With ωB97X-D3(BJ), we obtain for gaseous C6F6⁻ (doublet, anion of: hexafluorobenzene) a lowest Hirshfeld spin population on one C atom of 0.07 and a highest Hirshfeld spin population on one C atom of 0.24.